AlN, potassium dopant on an aluminum site (K_Al), charge -1, spin 1/2, about Cs symmetry, nucleus: Al with 4 N at 1.87 to 1.91 Å, 1.91 Å from the atom with the most spin / DD-PBE0 on HSE06 geometries / quadrupole coupling constant CQ(²⁷Al): 7.27 MHz / Voronoi spin population of the atom: 0.002 electrons